Calculated properties

Compound	Space group	Case	Theory	Remark	Highest Γ-point phonon frequency [cm-1]
K$_{2}$ZnGeCl$_{6}$	R3, No. 146	-1.5% equibiaxial strain in (10-10)	B3LYP	without LO-TO splitting	334
Li$_{3}$Nb$_{2}$BiO$_{9}$	P-3m1, No. 164	-	MACE-MPA-0 (machine-learned potential)	without LO-TO splitting	852